First-principles data

At the GGA-PBEsol level, the band of the bend of OH bonded to Si (mixed with the motion of the slab's own bonds; the lower in wavenumber of 2 such; one mode per cell) at the reacting site before the step O-H* + SiMe3Cl → O-SiMe2Cl* + CH4 on a-SiO2 (4.1 OH/nm²) (computational cell 1.5 nm² in area) (remark: not checked against measurements; one small patch, and a learned potential made the glass; less sure, as it couples to atoms that were held; rough, from few k-points) shows an infrared intensity (per cell, summed over both in-plane directions) of 380 km/mol. At the r²SCAN+rVV10 level, the band of the rock of CH3 bonded to C (mixed with the O-C stretch of CH2 bonded to C and O; C-C stretch of CH3 bonded to C; the 2nd highest in wavenumber of 3 such; 3 modes per cell) at the reacting site after the step O-H* + Si(OEt)4 → O-Si(OEt)3* + EtOH on a-InGaZnO4 (6.9 OH/nm²) (computational cell 1.2 nm² in area) (remark: not checked against measurements; one small patch, and a learned potential made the glass; the product may have lower forms) shows an infrared intensity (per cell, field normal to the surface) of 6.2 km/mol. At the GGA-PBEsol level, the band of the bend of BH bonded to B and Si (the higher in wavenumber of 2 such; one mode per cell) at the reacting site after the step Si-H* + B2H6 → Si-B2H5* + H2 on H–Si(100)(2×1) with one Si–H bond per dimer atom (computational cell 1.2 nm² in area) (remark: not checked against measurements; the product may have lower forms) shows an infrared intensity (per cell, field normal to the surface) of 8.1 km/mol. At the GGA-PBEsol level, the band of the O-H stretch of OH bonded to three Mo (one mode per cell) at the reacting site before the step OH* → O* + H* (earlier: OH is adsorbed alone) on pristine Mo(110) slab (computational cell 1.1 nm² in area) (remark: not checked against measurements) shows an infrared intensity (per cell, field normal to the surface) of 43 km/mol.